Calculated properties

r2SCAN, harmonic run on CsY2F7 [Cmmm, No. 65] finished: lowest zone-centre optical mode frequency calculated with r2SCAN (negative if imaginary) = 51 1/cm, r2SCAN frequency of the highest-lying Γ phonon before the LO-TO correction = 489 1/cm, r2SCAN minimum phonon frequency ω_min over cell-doubling modes (< 0 if imaginary) = 8 1/cm, largest imaginary phonon frequency (r2SCAN, given as negative, 0 if none) = 0 1/cm, highest r2SCAN phonon frequency = 533 1/cm, first moment of the normalized r2SCAN phonon density of states = 225 1/cm